RPBE + harmonic transition-state theory on rescaled rev-vdW-DF2 geometries and vibrations predicts that oxygen ingress at the Ni/Si-terminated (111) face of NiSi (axes b < a < c, the most weakly bound atom of an adsorbed layer of 10.4 O atoms/nm² (8 per cell), with the others left on the surface, from its most stable site on the surface to that up to 2.15 Å deep) (remark: not checked against measurements; the layer reconstructs the surface, and other reconstructions may be lower; the saddle leads to a state with another adatom moved) has a log10 k (k in s⁻¹) at 200 °C of 0.2, a log10 k (k in s⁻¹) at 300 °C of 2.4 and a log10 k (k in s⁻¹) at 400 °C of 4.0.
HSE06 on r2SCAN geometries gives an O atom (bonded to 3 In and 1 Zn at 2.05 to 2.18 Å) in a-InGaZnO (In:Ga:Zn = 2:2:1) (defect-free, quenched sample 8) (remark: such values missed their lab check; a learned potential made the glass) a C_Q(¹⁷O) of -2.34 MHz.
HSE06 on r2SCAN geometries gives an O atom (bonded to 2 In and 1 Ga; to 2 In and 2 Ga without the defect; 3.15 Å from the defect) at interstitial H (charge +1; as a hydroxyl; nearest metals Zn at 2.5 Å, Ga at 2.5 Å, Zn at 2.5 Å, Ga at 2.7 Å and Zn at 3.0 Å) in low-density amorphous InGaZnO₄ (5.53 g/cm³) (remark: such values missed their lab check; a learned potential made the glass) a C_Q(¹⁷O) of 4.00 MHz.
r2SCAN predicts that Rh replacing Ru at the peak of the γ-surface path for a 1/3[11̄00] displacement on (0001) in elemental ruthenium (space group P6₃/mmc) (remark: not checked against measurements; the reference site may not be converged) has a ΔE_seg (site adjacent to the fault plane, nearest position, negative = segregation favored) of -0.182 eV and a change in fault energy per 1% of sites, estimated for a dilute random solid solution of -7.4 mJ/m².
r2SCAN+rVV10 gives polar orthorhombic (Pca21) Hf0.5Zr0.5O2 with Ta on 6.25% of the cation sites and N on 3.12% of the anion sites (stress-free, one quasi-random Hf15Zr15Ta2O62N2 cell, single domain, axis 1 the long one and 3 along the polarization as counted from fluorite) (remark: not checked against measurements) an elastic constant C11 of 392 GPa, an elastic constant C22 of 410 GPa, an elastic constant C33 of 402 GPa, an elastic constant C23 of 134 GPa, an elastic constant C13 of 114 GPa and an elastic constant C12 of 150 GPa.
HSE06 ΔSCF gives a Ga atom (bonded to 4 O at 1.81 to 1.92 Å; 3.4 Å into the amorphous InGaZnO4 from the interface) in a stack of non-crystalline Al₂O₃ layer over a non-crystalline InGaZnO₄ underlayer (remark: atoms' shifts narrowly missed their lab check; one small model of the interface) a Ga 2p core-level shift with respect to the mean binding energy in the a-InGaZnO₄ interior of -0.17 eV.
ωB97M-V//r2SCAN+rVV10 predicts that the reaction O-[C6H15Si]* + Ru(EtCp)2 → O-Ru(EtCp)* + [C6H15Si]EtCp (Ru(EtCp)2 = bis(ethylcyclopentadienyl)ruthenium) at a full inhibitor layer of butyl(dimethylamino)dimethylsilane (bound by SiMe2(nBu)(NMe2) + H* → SiC6H15* + C2H7N; 0.7 per nm²) on methylated amorphous SiO2 (a model of SiOCH), with 2.8 Si-CH3 and 1.4 OH per nm² (1.45 nm² cell) (remark: not checked against measurements; a higher saddle may lie on the way; from a constrained structure, not a true saddle; one patch of a glass that a learned potential made; the slab may have a lower form) has a TS energy relative to separated reactants of 3.13 eV and an activation energy Ea referenced to the adsorbed state of 3.93 eV.
PBEsol + Boltzmann transport predicts that Al-terminated L12 Al3Sc(210) with a flat, clean surface (primitive surface cell) (remark: the same calculation in r2SCAN missed its lab check on pure metals) has a diffuse scattering fraction 1 - p (0 for specular scattering) of 0.655, a thickness-normalized surface resistivity contribution, Δρ·t per surface, thick film, current-direction average of 16.72 μΩ cm nm, a resistivity size-effect coefficient per surface, Δρ × t, thick-film limit, transport along [001] of 12.12 μΩ cm nm, a resistivity size-effect coefficient per surface, Δρ × t, thick-film limit, transport along [12̄0] of 21.35 μΩ cm nm, a degree of diffuse electron scattering 1 - p without relaxation (0 when purely specular) of 0.653 and a thickness-normalized surface resistivity contribution, Δρ·t per surface, thick film, hypothetical perfectly diffuse surface of 25.53 μΩ cm nm.
r2SCAN-D4//ωB97X-D3(BJ) predicts that the gas-phase dissociative electron attachment e⁻ + Co(OMe)2 → Co(OMe)⁻ + OCH3 (remark: not checked against measurements) has a thermodynamic threshold (T = 0 K) of 2.63 eV.
rev-vdW-DF2 gives O₂* → 2 O* on Cl-precovered Rh(111) (4.0 Cl/nm²) (1.01 nm² cell) (remark: not checked against measurements) a ΔrE for separately adsorbed species of -2.19 eV.
r2SCAN on HSE06 geometries predicts that As on Al's site in alpha-Al2O3 (space group R-3c) (charge -3, spin 1/2, about C1 symmetry, nucleus: As with 2 O at 1.99 to 2.01 Å, part of the defect and with the most spin) (remark: this charge is never the stable one) has an atomic spin population (Voronoi partitioning) of 0.523 electrons.
r2SCAN+rVV10//rev-vdW-DF2 gives CH₃CH on the Al/Rh-terminated (110) surface of RhAl (remark: the same calculation in rev-vdW-DF2 missed its lab check) a formation energy with CH₄(g) and H₂(g) as reference states of 2.00 eV.
r2SCAN with HSE06 band edges gives Bi on the Hf site in monoclinic hafnium(IV) oxide (space group P2₁/c) (remark: a charge may not be stable; this method missed its lab check on levels) a zero-phonon line (ZPL) for electron capture at q = 0 of 3.77 eV, a reorganization energy for electron capture by the q = 0 defect of 0.75 eV, an average vibrational quantum for electron capture by a centre of charge 0 of 74 meV, a Huang–Rhys factor S (lower bound, electron capture, q = 0) of 10.2, a classical energy barrier to non-radiative electron capture by the defect in charge state 0 of 3.02 eV and a luminescence band width at 300 K for capture of an electron by the defect with charge 0 of 0.59 eV.
LDA predicts that Hf₀.₅Zr₀.₅O₂ in the tetragonal P42/nmc phase with 6.25% tin substitution on the cation sublattice (clamped to the polar phase's (001) plane at 0% biaxial strain, in its own lowest orientation, one quasi-random Hf15Zr15Sn2O64 cell) (remark: the same calculation in r2SCAN+rVV10 missed its lab check) has an average low-frequency dielectric constant at constant strain of 57.4, an out-of-plane static dielectric constant (constant strain, c axis in plane) of 80.8, a smallest principal component of the clamped static dielectric tensor of 18.8, an intermediate principal static dielectric constant at constant strain of 62.1 and a maximum principal static dielectric constant, strain-clamped of 91.3.
r2SCAN gives P on Si's site next to interstitial H in β-Si3N4 (space group P63/m) (net spin 0 μB at charge 0 and 1 μB at charge -1) (remark: it has rearranged away from the named sites; one charge is never the lowest (negative U); such energies were too low in their lab check) a vertical photoionization energy for electron emission from charge state -1 of 3.15 eV and a vertical photoluminescence energy for hole capture at charge -1 of 1.84 eV.
ωB97M-V/SMD//B3LYP-D4 with no outer waters predicts that the aqueous conversion of [Cu(CH2N5)2(H2O)3] (square pyramidal, doublet, ligand bound by 2 ring N) to [Cu(CH2N5)2(H2O)4] (octahedral, doublet, ligand bound by 2 ring N) (balanced by liquid water; ligand, in any protonation state: 5-aminotetrazolate) (remark: not checked against measurements) has a ΔG° at 25 °C of 9.4 kJ mol⁻¹.
transition-state theory on rev-vdW-DF2//r2SCAN+rVV10 gives bis(tert-butylimido)bis(dimethylamido)molybdenum adsorbed on amorphous TiO2 with 4.1 OH per nm² (1.46 nm² cell, gas at 10 Pa) (remark: not checked against measurements; one patch of a glass that a learned potential made) a log10 θ_mol,eq (fractional, non-reactive) at 250 °C of -8.6.
ωB97X-D3(BJ) gives the reaction Si(CH₃)₄(g) + SiH₄(g) → CH₃Si(CH₃)₂SiH₃(g) + CH₄(g) a Si-Si distance (new bond in the first product) of 2.33 Å, a Si-Si Mayer bond order (new bond in the first product) of 0.93, a net atomic charge on the first product's reaction-site Si from Hirshfeld population analysis of 0.29 e, a distance between the newly bonded H and C atoms in the second product of 1.10 Å and a Mayer bond order (MBO) of the newly formed H–C bond in the second product of 1.00.
ωB97M-V//ωB97X-D3(BJ) predicts that the gas-phase dissociative electron attachment e⁻ + SiH(NMe2)3 → SiH(NMe2)2⁻ + NMe2 (remark: not checked against measurements) has a thermodynamic threshold (T = 0 K) of 3.08 eV.
r2SCAN gives a freestanding 4.01 nm (110) film of molybdenum (space group Im3̄m) (18 atomic layers) a DOS at EF of 0.602 states/(eV atom).
optB88-vdW on rev-vdW-DF2 geometries gives an ordered monolayer of the sulfonic acid C12H26O3S (R-SO3H → RSO3* + H*, R = dodecyl, H* on a surface anion) on clean (001) surface of monoclinic WO₃ (remark: not checked against measurements; a small difference, which magnifies errors; at one density or more, protons moved, so the layer isn't quite the equation's product) a differential reaction energy per molecule from 1.84 to 3.69 molecules/nm² (negative = favorable) of -3.0 eV.
r2SCAN predicts that an O atom (bonded to 2 Ga and 1 Zn; 3.78 Å from the defect) at an O vacancy holding one H (charge +1; as H on metal; the missing O was bonded to 3 Ga; nearest metals Ga at 1.7 Å, Ga at 1.9 Å, Ga at 2.0 Å, Zn at 3.5 Å and Zn at 3.5 Å) in amorphous In-Ga-Zn oxide (In:Ga:Zn = 1:3:2) (remark: not checked against measurements; a learned potential made the glass; without the cell's charged background, about 0.2 eV higher per unit of positive charge; with the core hole its sign may differ) has an initial-state O 1s binding energy relative to the average for oxygen in the defect-free film of -0.22 eV and an initial-state O 1s core-level binding energy shift relative to the same atom in the defect-free structure of 0.04 eV.
rev-vdW-DF2//r2SCAN+rVV10 gives the reaction Ru(tmm)(CO)3 → Ru(tmm)(CO)2* + CO (Ru(tmm)(CO)3 = tricarbonyl(trimethylenemethane)ruthenium) at a full inhibitor layer of butanethiol (bound by BuSH + OH* → C4H9S* + H2O; 3.8 per nm²) on disordered RuO₂ layer on Ru(0001), with 3.8 OH per nm² (a model of ruthenium's native oxide) (1.57 nm² cell) (remark: not checked against measurements; a higher saddle may lie on the way; from a constrained structure, not a true saddle; its electronic state is in doubt; one patch of a glass that a learned potential made; other bonds change too; the true top may be higher) a TS energy relative to separated reactants of 2.67 eV, an activation energy Ea referenced to the adsorbed state of 3.20 eV and a shift of the transition-state energy by the inhibitor, inhibited less uninhibited surface, each at its best site of 2.08 eV.
optB88-vdW//rev-vdW-DF2 gives CHC(O)O* + O* → CC(O)O* + OH* on Ir(211) (remark: not checked against measurements) a ΔrE for separately adsorbed species of -0.14 eV.